Calculated properties

delta′-NbN [P63/mmc], (11-20) surface, 4.4 Å film by GGA-PBEsol => surface formation energy 2.86 J/m^2
wurtzite MgTe [P63mc], (10-10) surface, 4.0 Å film by r²SCAN => ionization energy 6.08 eV
CoCu4, (100) film, about 7 Å thick ({211} on the underlying cubic axes), with Ru for the outermost Cu by GGA-PBEsol => calculated electronic band gap 0.00 eV
SnSe2 [Fd-3m] by GGA-PBEsol => calculated electronic band gap 0.18 eV; vs experiment: SnSe2 (P-3m1): band gap = 1.02 eV
GeSiN2O [Cm], neutral Si-on-Ge antisite, 30-atom cell by GGA-PBEsol => average outward displacement of the defect's nearest neighbors -0.105 Å, largest displacement magnitude among host-lattice atoms 0.188 Å
WMoSi4 (100) [C2/m], 7.9 Å film by GGA-PBE => surface formation energy 2.36 J/m^2
orthorhombic InS [Pnnm], (010) surface, 16.0 Å film by GGA-PBEsol => electron work function 4.36 eV
VMoO5 [P4/n], sheet, 1 layer by vdW-DF-cx => electron work function 5.43 eV